formula, space group, case, theory, remark, result, expt.
"interface between crystalline Ru3Ni and HfO2, interfacial oxygen 7 nm⁻²", -, -, r2SCAN with HSE06 band edges, a learned potential made the glass; doubtful, p-type Schottky barrier 2.516 eV, -
R-3m CuRhO2(10-14) on Pm-3m LaAlO3(110), -, -, r2SCAN+rVV10 with HSE06 band edges, -, valence band discontinuity ΔE_v (positive if higher in CuRhO2) 1.80 eV; conduction band discontinuity ΔE_c (positive if higher in CuRhO2) -0.78 eV, -
amorphous Sc0.6Si0.4O1.03N0.44 on SiGe3, -, -, dielectric-dependent PBE0, a learned potential made the glass; this method failed its lab check, theoretical insulator band gap 5.288 eV, -
P21/c La2Si2O7(001)/P-6m2 WN(10-10) stack, -, -, r2SCAN+rVV10, this method missed its lab check, bulk static dielectric constant of the film material along the film normal 10.7; bulk-crystal electronic permittivity of the film material in the film's out-of-plane direction 3.27, -
P42/ncm AuBr(001)/P-4m2 InGaAs2(001) [zincblende (100)] stack, -, -, r2SCAN+rVV10, -, separation work 0.30 J/m^2; shortest distance across the interface 3.29 Å; interface dipole potential -0.47 eV, -
Ga0.6Dy0.4O1.5 gate dielectric on GaN, -, -, r2SCAN meta-GGA, a learned potential made the glass, insulator density 6.424 g cm⁻³; ε_∞ of the gate dielectric 3.509, -
monolayer MoSSe (Se side down) contacted by Sc(10-10), -, -, r2SCAN+rVV10, the sheet didn't stay whole, unrelaxed W_sep 4.053 J/m^2; out-of-plane spacing between the 2D layer and the electrode 1.77 Å; work function Φ of the contact 3.669 eV; vacuum level with the sheet relative to that without it 1.752 eV, -
I-42d CuInSe2(110) with a P-4m2 AlInP2(100) [zincblende (110)] overlayer, -, -, HSE06 hybrid DFT, not checked against measurements, valence band discontinuity ΔE_v (positive if higher in AlInP2) -0.37 eV; conduction band discontinuity ΔE_c (positive if higher in AlInP2) 1.07 eV, -
P-3m1 SiTe2(01-11)/P4/nmm CaHBr(001) stack, -, -, r2SCAN+rVV10, -, shortest distance across the interface 3.62 Å; interface dipole potential -0.10 eV, -
I41/amd WB(001)/F-43m GaAs(110) stack, -, -, r2SCAN+rVV10, -, shortest distance across the interface 2.21 Å; interface dipole potential 0.06 eV, -
film of P21/m NbSe3(10-1) on Pnma CuSbS2(001), -, -, r2SCAN+rVV10 with HSE06 band edges, this method failed a lab check: a barrier's change between two metals on one substrate, n-type Schottky barrier 0.78 eV; p-type Schottky barrier 0.86 eV, -
C49-TiSi2/In2AsP(001) interface, -, -, r2SCAN meta-GGA, -, interfacial energy 0.48 J/m^2, -
Fm-3m PbSe(110) with a P2/c ScTaO4(110) overlayer, -, -, r2SCAN+rVV10 with HSE06 band edges, -, valence band discontinuity ΔE_v (positive if higher in ScTaO4) -3.55 eV, -
P63/mmc Na3Sb(10-11) with a Pnma BaH2(001) overlayer, -, -, r2SCAN+rVV10 with HSE06 band edges, -, valence band discontinuity ΔE_v (positive if higher in BaH2) -2.02 eV; conduction band discontinuity ΔE_c (positive if higher in BaH2) 0.97 eV, -
film of P4/nmm ZrSiS(001) on I4/mmm Sr3Ti2O7(001), -, -, r2SCAN+rVV10 with HSE06 band edges, this method failed a lab check: a barrier's change between two metals on one substrate, n-type Schottky barrier 2.74 eV; p-type Schottky barrier 0.72 eV, -
film of I4/mmm NbPd3(112) on P63mc AlN(11-20), -, -, r2SCAN+rVV10 with HSE06 band edges, this method failed a lab check: a barrier's change between two metals on one substrate, n-type Schottky barrier 2.84 eV; p-type Schottky barrier 2.80 eV, -
Fm-3m GeTe(100) on I-42d MgGeP2(001), -, -, r2SCAN+rVV10, -, shortest distance across the interface 2.37 Å, -
R-3m Ti5Al2C3(0001)/P42/mnm TiO2(101) stack, -, -, r2SCAN+rVV10, -, shortest distance across the interface 1.93 Å; interface dipole potential 0.18 eV, -
P6/mmm YGa2(0001)/I-42d CuBS2(103) stack, -, -, r2SCAN+rVV10, this method failed a lab check: work of separation, separation work 2.16 J/m^2, -
β-AlGaO3/β-Al0.25In0.25Ga1.5O3 heterojunction on β-Ga2O3(010), -, -, a dielectric-dependent hybrid + SOC, this method failed a lab check: barrier for holes, valence band discontinuity ΔE_v (positive if higher in β-AlGaO3) 0.003 eV, -
"ReSi on Si(110), with segregated Ge", -, -, r2SCAN meta-GGA, -, interfacial energy 1.26 J/m^2, -
calcium fluoride CaF2, Fm-3m, -, HSE06 hybrid DFT, -, theoretical band gap 9.48 eV, band gap = 12.0 eV (fluorite)
Pm-3m ScF3(110) on P42/mnm ZnF2(100), -, -, r2SCAN+rVV10 with HSE06 band edges, -, valence band discontinuity ΔE_v (positive if higher in ScF3) -0.85 eV; conduction band discontinuity ΔE_c (positive if higher in ScF3) 1.79 eV, -
C in place of Ge at the interface of GeO2 on Ge(001), -, 0.78×10¹⁴ per cm², r2SCAN meta-GGA, an idealized interface; this method failed its lab check, segregation energy relative to bulk germanium -0.89 eV; dopant-induced potential step at the GeO2/Ge interface (positive when GeO2 bands rise relative to Ge) -0.01 eV, -